Computed values

Q: What does DFT-PBEsol give for Ba2InAuAs2 (P-6m2) (in the Ba2AgAuAs2 lattice)?
A: The density of states N(E) averaged over approximately EF ± 0.2 eV is 0.617 states/eV per atom.